HF adsorbed at 4.1 nm⁻² on hydroxylated bixbyite Y2O3(111) bearing 3.1 bridge-bonded OH per nm², 1.94 nm² cell by r2SCAN+rVV10 => mean Bader charge (added H bonded to 1 O) 0.56 e, mean H-O bond length (added H bonded to 1 O) 0.963 Å
gaseous [GaBr]2 by PBE0-D3(BJ) => Ga-Br distance (centre to ligand) 2.663 Å, intrinsic atomic orbital charge on the central Ga 0.28 e, Bader charge on the central Ga 0.65 e, distance between the two central atoms 3.783 Å
amorphous multicomponent oxide with In, Ga and Zn cations in a mole ratio of 4:2:3, Zn atom (bonded to 4 O; 3.22 Å from the defect) at interstitial H (charge -1; as H on metal; nearest metals Ga at 1.8 Å, In at 1.8 Å, Zn at 2.5 Å, In at 2.8 Å and Ga at 2.8 Å) by DFT (r2SCAN) (remark: not checked against measurements; a learned potential made the glass; usually not the lowest form at this charge; without the cell's charged background, about 0.2 eV higher per unit of positive charge; with the core hole its sign may differ) => initial-state Zn 1s binding-energy shift (relative to its element's mean in the defect-free film) 0.06 eV, initial-state Zn 1s binding-energy shift (relative to the same atom without the defect) -0.03 eV
O-precovered Ru(0001) (0.25 ML, hcp sites, 2×2), F atom (bonded to 3 Ru of the surface) of reacted NF3 (split into FN (on Ru) and 2 × F (on Ru)), coverage 0.99 per nm² by RPBE ΔSCF on r2SCAN+rVV10 geometries (remark: not checked against measurements; other products may be lower) => core-level F 1s binding-energy shift (relative to F bonded to N in gaseous NF3, after adding the adsorbate-free surface's work function) -6.52 eV
amorphous multicomponent oxide with In, Ga and Zn cations in a mole ratio of 1:4:1, O atom (bonded to 1 In and 3 Ga at 1.87 to 2.62 Å), defect-free, quenched sample 2 by DFT (r2SCAN) (remark: such values missed their lab check; a learned potential made the glass) => quadrupole coupling C_Q of ¹⁷O 4.25 MHz, field-gradient asymmetry η 0.32
reaction of [Ga(H2O)6]³⁺ with C3H4N2 in water to yield [Ga(C3H4N2)(H2O)5]³⁺ and H2O, ligand, in any protonation state: imidazole by ωB97M-V/C-PCM//B3LYP-D4 with no outer waters (remark: the same calculation in ωB97M-V/SMD missed its lab check) => log10 of the binding constant at 25 °C 10.4
gas-phase dissociative ionization e⁻ + HfBr(NMe2)2 → Hf(NMe2)2⁺ + Br + 2 e⁻ by ωB97M-V//ωB97X-D3(BJ) (remark: not checked against measurements) => thermochemical threshold energy at 0 K 10.26 eV
gaseous NbMe, name: methylniobium by ωB97M-V//ωB97X-D3(BJ) (remark: not checked against measurements) => vertical ionization energy 6.67 eV, adiabatic ionization energy 6.60 eV, vertical electron affinity 0.65 eV